Calculated properties

Within r2SCAN meta-GGA, monoclinic PbZrO₄ [P2/c] is found to have a formation energy per atom of -2.32 eV/atom.
Al2MoO6 [P42/mnm] (temperature: 300, mass of: Al, mass: 69.7) was studied in Boltzmann equation in r2SCAN, with Al's mass set to 69.7, where its wave-like tunneling fraction of the lattice thermal conductivity at room temperature from the Boltzmann transport equation in r2SCAN with the mass of one element altered equals 7.23 %, its Γ_4ph/Γ_total of heat-carrying phonons at room temperature (r2SCAN, BTE, mass of one element changed) equals 5.8 %, its phonon MFP at 50% κL accumulation at room temperature from the r2SCAN BTE with the atomic mass of one element modified equals 22.9 nm, its a-axis lattice thermal conductivity κ_lat at room temperature with mass substitution on one element (r2SCAN, phonon BTE) equals 10.96 W/(m·K), its r2SCAN lattice thermal conductivity κ_lat in the b direction at room temperature from the Boltzmann transport equation with one element's mass altered equals 10.96 W/(m·K) and its phonon thermal conductivity in the c direction at room temperature from the BTE with r2SCAN force constants and one element assigned a different mass equals 10.37 W/(m·K).
monoclinic ZrCu₃Si₂ [C2/m] was studied in r2SCAN+rVV10, for the best-conducting or the mean polarisation (remark: above a zero of ε1 at 1.25 eV that is too damped to count), where its first plasmon energy Ep (best-conducting or mean polarisation) equals 17.73 eV.
monoclinic Cu₂CdSnTe₃S [Cm] was studied in HSE06 hybrid DFT, where its calculated Eg equals 0.72 eV.